Computed values

[a calculation of effective masses (r2SCAN on HSE06's structure, without spin-orbit coupling)] ZnInGaO4 (P2/m, no. 10): effective hole mass mh* along the direction of smallest mass = 1.08 m₀, mh* along the heaviest direction = 6.93 m₀, separation ΔE between the top valence band and the next lower band at the hole band edge = 0.71 eV, smallest splitting between the lowest and next conduction bands near the conduction band minimum = 2.96 eV, smallest energy separation to the next band among states near the valence band maximum = 0.39 eV
[a calculation of effective masses (r2SCAN on HSE06's structure, without spin-orbit coupling)] double perovskite Ba2YBiO6 (Fm-3m, no. 225): effective hole mass mh* along the direction of smallest mass = 2.18 m₀, mh* along the heaviest direction = 2.18 m₀, separation ΔE between the top valence band and the next lower band at the hole band edge = 0.00 eV, smallest splitting between the lowest and next conduction bands near the conduction band minimum = 2.16 eV, smallest energy separation to the next band among states near the valence band maximum = 0.00 eV
[a calculation of effective masses (r2SCAN on HSE06+D3's structure, without spin-orbit coupling)] Zn2P2Se6 (R-3, no. 148): effective hole mass mh* along the direction of smallest mass = 0.47 m₀, separation ΔE between the top valence band and the next lower band at the hole band edge = 0.65 eV, smallest splitting between the lowest and next conduction bands near the conduction band minimum = 0.75 eV, smallest energy separation to the next band among states near the valence band maximum = 0.36 eV, abs(Ec↑ − Ec↓) = 0.00 eV, absolute VBM offset between spin channels = 0.00 eV
[a calculation of effective masses (r2SCAN on HSE06's structure, without spin-orbit coupling)] γ-Si3N4: effective hole mass mh* along the direction of smallest mass = 0.89 m₀, mh* along the heaviest direction = 0.89 m₀, separation ΔE between the top valence band and the next lower band at the hole band edge = 0.48 eV, minimum vertical separation between the two lowest conduction bands near the CBM (r2SCAN) = 0.00 eV, smallest energy separation to the next band among states near the valence band maximum = 0.00 eV
[a calculation of effective masses (r2SCAN on HSE06's structure, without spin-orbit coupling)] CaB3C4N (P-6m2, no. 187): effective hole mass mh* along the direction of smallest mass = 0.34 m₀, mh* along the heaviest direction = 3.78 m₀, separation ΔE between the top valence band and the next lower band at the hole band edge = 2.94 eV, smallest splitting between the lowest and next conduction bands near the conduction band minimum = 1.32 eV, smallest energy separation to the next band among states near the valence band maximum = 2.69 eV, mean m* of the heavier charge carrier (r²SCAN) = 0.59 m₀
[a calculation of effective masses (r2SCAN on HSE06's structure, without spin-orbit coupling)] zircon-type ThGeO4: effective hole mass mh* along the direction of smallest mass = 0.74 m₀, mh* along the heaviest direction = 18.53 m₀, separation ΔE between the top valence band and the next lower band at the hole band edge = 0.00 eV, smallest splitting between the lowest and next conduction bands near the conduction band minimum = 1.17 eV, smallest energy separation to the next band among states near the valence band maximum = 0.00 eV
[a calculation of effective masses (r2SCAN on HSE06's structure, without spin-orbit coupling)] ZrCuSiAs-type LaZnAsO (P4/nmm, no. 129): effective hole mass mh* along the direction of smallest mass = 0.31 m₀, mh* along the heaviest direction = 2.23 m₀, separation ΔE between the top valence band and the next lower band at the hole band edge = 0.00 eV, smallest splitting between the lowest and next conduction bands near the conduction band minimum = 0.67 eV, smallest energy separation to the next band among states near the valence band maximum = 0.00 eV, abs(Ec↑ − Ec↓) = 0.00 eV
[a calculation of effective masses (r2SCAN on HSE06's structure, without spin-orbit coupling)] ZnGa2GeN4 (P-42m, no. 111): effective hole mass mh* along the direction of smallest mass = 0.44 m₀, mh* along the heaviest direction = 1.10 m₀, separation ΔE between the top valence band and the next lower band at the hole band edge = 0.26 eV, smallest splitting between the lowest and next conduction bands near the conduction band minimum = 1.70 eV, smallest energy separation to the next band among states near the valence band maximum = 0.18 eV
[a calculation of effective masses (r2SCAN on HSE06+D3's structure, without spin-orbit coupling)] MoTeSe (Pnnm, no. 58): effective hole mass mh* along the direction of smallest mass = 0.97 m₀, mh* along the heaviest direction = 2.10 m₀, separation ΔE between the top valence band and the next lower band at the hole band edge = 0.33 eV, smallest splitting between the lowest and next conduction bands near the conduction band minimum = 0.37 eV, smallest energy separation to the next band among states near the valence band maximum = 0.04 eV
[a calculation of effective masses (r2SCAN on HSE06's structure, without spin-orbit coupling)] BaCuSbSe3 (P21/m, no. 11): effective hole mass mh* along the direction of smallest mass = 0.51 m₀, separation ΔE between the top valence band and the next lower band at the hole band edge = 0.32 eV, smallest splitting between the lowest and next conduction bands near the conduction band minimum = 0.45 eV, smallest energy separation to the next band among states near the valence band maximum = 0.13 eV, mean m* of the heavier charge carrier (r²SCAN) = 1.50 m₀
[a calculation of effective masses (r2SCAN on HSE06's structure, without spin-orbit coupling)] PbWO4 (P2/c, no. 13): effective hole mass mh* along the direction of smallest mass = 0.42 m₀, mh* along the heaviest direction = 2.31 m₀, separation ΔE between the top valence band and the next lower band at the hole band edge = 1.29 eV, smallest splitting between the lowest and next conduction bands near the conduction band minimum = 0.36 eV, smallest energy separation to the next band among states near the valence band maximum = 1.12 eV
[a calculation of effective masses (r2SCAN on HSE06's structure, without spin-orbit coupling)] LaGaN2 (I-42d, no. 122): effective hole mass mh* along the direction of smallest mass = 0.88 m₀, mh* along the heaviest direction = 2.88 m₀, separation ΔE between the top valence band and the next lower band at the hole band edge = 0.50 eV, smallest splitting between the lowest and next conduction bands near the conduction band minimum = 0.83 eV, smallest energy separation to the next band among states near the valence band maximum = 0.35 eV
[a calculation of effective masses (r2SCAN on HSE06+D3's structure, without spin-orbit coupling)] MoSeS (P-6m2, no. 187): effective hole mass mh* along the direction of smallest mass = 0.62 m₀, mh* along the heaviest direction = 1.18 m₀, separation ΔE between the top valence band and the next lower band at the hole band edge = 0.99 eV, smallest splitting between the lowest and next conduction bands near the conduction band minimum = 0.73 eV, smallest energy separation to the next band among states near the valence band maximum = 0.39 eV
[r2SCAN+D4] FeOCl-type ZrNI: effective hole mass mh* along the direction of smallest mass = 0.19 m₀, mh* along the heaviest direction = 1.75 m₀, separation ΔE between the top valence band and the next lower band at the hole band edge = 0.22 eV, average in-plane electron effective mass = 0.31 m₀
[a calculation of effective masses (r2SCAN on HSE06+D3's structure, without spin-orbit coupling)] TlInI2 (Amm2, no. 38): effective hole mass mh* along the direction of smallest mass = 0.41 m₀, mh* along the heaviest direction = 0.66 m₀, density of states effective mass of holes mdh = 0.76 m₀, separation ΔE between the top valence band and the next lower band at the hole band edge = 1.05 eV, smallest energy separation to the next band among states near the valence band maximum = 0.92 eV
[a calculation of effective masses (r2SCAN on HSE06's structure, without spin-orbit coupling)] GaSbO4 (P21/c, no. 14): effective hole mass mh* along the direction of smallest mass = 1.32 m₀, mh* along the heaviest direction = 2.08 m₀, separation ΔE between the top valence band and the next lower band at the hole band edge = 0.61 eV, minimum vertical separation between the two lowest conduction bands near the CBM (r2SCAN) = 4.01 eV, smallest energy separation to the next band among states near the valence band maximum = 0.49 eV
[a calculation of effective masses (r2SCAN on HSE06's structure, without spin-orbit coupling)] LiNbO3-type ZnTiO3 (R3c, no. 161): effective hole mass mh* along the direction of smallest mass = 2.218 m₀, mh* along the heaviest direction = 4.275 m₀, separation ΔE between the top valence band and the next lower band at the hole band edge = 0.00 eV
[a calculation of effective masses (r2SCAN on HSE06's structure, without spin-orbit coupling)] SrAcAlSnO6 (R3, no. 146): effective hole mass mh* along the direction of smallest mass = 1.79 m₀, mh* along the heaviest direction = 1.84 m₀, separation ΔE between the top valence band and the next lower band at the hole band edge = 0.93 eV, smallest splitting between the lowest and next conduction bands near the conduction band minimum = 1.46 eV, smallest energy separation to the next band among states near the valence band maximum = 0.00 eV
[a calculation of effective masses (r2SCAN on HSE06's structure, without spin-orbit coupling)] dolomite-type SrSn(BO3)2 (R-3, no. 148): effective hole mass mh* along the direction of smallest mass = 2.89 m₀, mh* along the heaviest direction = 9.30 m₀, separation ΔE between the top valence band and the next lower band at the hole band edge = 0.34 eV, smallest splitting between the lowest and next conduction bands near the conduction band minimum = 2.59 eV, smallest energy separation to the next band among states near the valence band maximum = 0.08 eV
[a calculation of effective masses (r2SCAN on HSE06+D3's structure, without spin-orbit coupling)] LiSrSb (Pnma, no. 62): effective hole mass mh* along the direction of smallest mass = 0.18 m₀, mh* along the heaviest direction = 0.75 m₀, separation ΔE between the top valence band and the next lower band at the hole band edge = 0.15 eV, smallest splitting between the lowest and next conduction bands near the conduction band minimum = 0.45 eV, smallest energy separation to the next band among states near the valence band maximum = 0.08 eV, mean m* of the heavier charge carrier (r²SCAN) = 0.45 m₀
[a calculation of effective masses (r2SCAN on HSE06's structure, without spin-orbit coupling)] InTe (P63/mmc, no. 194): effective hole mass mh* along the direction of smallest mass = 0.158 m₀, mh* along the heaviest direction = 1.519 m₀, separation ΔE between the top valence band and the next lower band at the hole band edge = 0.89 eV, averaged effective mass of the heavier carrier type (electron or hole) = 0.39 m₀ [observed: InTe (tetragonal, I4/mcm): hole mass 0.26 m_e]
[a calculation of effective masses (r2SCAN on HSE06+D3's structure, without spin-orbit coupling)] InGaS3 (Ama2, no. 40): effective hole mass mh* along the direction of smallest mass = 0.60 m₀, mh* along the heaviest direction = 3.61 m₀, separation ΔE between the top valence band and the next lower band at the hole band edge = 0.70 eV, smallest splitting between the lowest and next conduction bands near the conduction band minimum = 0.53 eV, smallest energy separation to the next band among states near the valence band maximum = 0.44 eV, abs(Ec↑ − Ec↓) = 0.00 eV
[a calculation of effective masses (r2SCAN on HSE06's structure, without spin-orbit coupling)] NaGeSbO5 (C2/c, no. 15): effective hole mass mh* along the direction of smallest mass = 1.93 m₀, mh* along the heaviest direction = 6.72 m₀, separation ΔE between the top valence band and the next lower band at the hole band edge = 0.40 eV, smallest splitting between the lowest and next conduction bands near the conduction band minimum = 2.85 eV, smallest energy separation to the next band among states near the valence band maximum = 0.24 eV
[a calculation of effective masses (r2SCAN on HSE06's structure, without spin-orbit coupling)] Mg2Ga3AlN4 (P3m1, no. 156): effective hole mass mh* along the direction of smallest mass = 0.21 m₀, mh* along the heaviest direction = 7.84 m₀, separation ΔE between the top valence band and the next lower band at the hole band edge = 0.37 eV, smallest splitting between the lowest and next conduction bands near the conduction band minimum = 0.67 eV, smallest energy separation to the next band among states near the valence band maximum = 0.27 eV
[a calculation of effective masses (r2SCAN on HSE06's structure, without spin-orbit coupling)] CaPoO3 (R3c, no. 161): effective hole mass mh* along the direction of smallest mass = 0.38 m₀, mh* along the heaviest direction = 0.42 m₀, separation ΔE between the top valence band and the next lower band at the hole band edge = 2.28 eV, smallest splitting between the lowest and next conduction bands near the conduction band minimum = 0.00 eV, smallest energy separation to the next band among states near the valence band maximum = 2.11 eV
[a calculation of effective masses (r2SCAN on HSE06+D3's structure, without spin-orbit coupling)] wurtzite CdS (P63mc): effective hole mass mh* along the direction of smallest mass = 1.08 m₀, mh* along the heaviest direction = 1.44 m₀, separation ΔE between the top valence band and the next lower band at the hole band edge = 0.00 eV, smallest splitting between the lowest and next conduction bands near the conduction band minimum = 1.48 eV, smallest energy separation to the next band among states near the valence band maximum = 0.00 eV [observed: hole mass 0.8 m_e (density-of-states)]
[a calculation of effective masses (r2SCAN on HSE06's structure, without spin-orbit coupling)] HgTaO3 (C2/m, no. 12): effective hole mass mh* along the direction of smallest mass = 0.36 m₀, mh* along the heaviest direction = 4.02 m₀, separation ΔE between the top valence band and the next lower band at the hole band edge = 0.84 eV, smallest splitting between the lowest and next conduction bands near the conduction band minimum = 1.09 eV, smallest energy separation to the next band among states near the valence band maximum = 0.69 eV
[DFT-r2SCAN] YHf2TaO8 (P2/c, no. 13): effective hole mass mh* along the direction of smallest mass = 0.70 m₀, density of states effective mass of holes mdh = 2.32 m₀, separation ΔE between the top valence band and the next lower band at the hole band edge = 0.18 eV, smallest energy separation to the next band among states near the valence band maximum = 0.06 eV, absolute VBM offset between spin channels = 0.00 eV
[a calculation of effective masses (r2SCAN on HSE06's structure, without spin-orbit coupling)] KAg (Fm-3m, no. 225): effective hole mass mh* along the direction of smallest mass = 1.31 m₀, mh* along the heaviest direction = 1.31 m₀, separation ΔE between the top valence band and the next lower band at the hole band edge = 2.96 eV, smallest splitting between the lowest and next conduction bands near the conduction band minimum = 2.97 eV, smallest energy separation to the next band among states near the valence band maximum = 2.86 eV, mean m* of the heavier charge carrier (r²SCAN) = 1.31 m₀
[a calculation of effective masses (r2SCAN on HSE06's structure, without spin-orbit coupling)] CaAl2O4 (P21/m): effective hole mass mh* along the direction of smallest mass = 0.56 m₀, separation ΔE between the top valence band and the next lower band at the hole band edge = 0.37 eV, smallest splitting between the lowest and next conduction bands near the conduction band minimum = 0.65 eV, smallest energy separation to the next band among states near the valence band maximum = 0.31 eV
[a calculation of effective masses (r2SCAN on HSE06's structure, without spin-orbit coupling)] CdAs2O6 (P-31m, no. 162): effective hole mass mh* along the direction of smallest mass = 2.16 m₀, mh* along the heaviest direction = 2.24 m₀, separation ΔE between the top valence band and the next lower band at the hole band edge = 0.28 eV, smallest splitting between the lowest and next conduction bands near the conduction band minimum = 3.04 eV, smallest energy separation to the next band among states near the valence band maximum = 0.00 eV
[a calculation of effective masses (r2SCAN on HSE06+D3's structure, without spin-orbit coupling)] YAgTe2 (P-421m, no. 113): effective hole mass mh* along the direction of smallest mass = 0.33 m₀, mh* along the heaviest direction = 0.47 m₀, separation ΔE between the top valence band and the next lower band at the hole band edge = 0.19 eV, smallest splitting between the lowest and next conduction bands near the conduction band minimum = 0.13 eV, smallest energy separation to the next band among states near the valence band maximum = 0.15 eV, mean m* of the heavier charge carrier (r²SCAN) = 0.56 m₀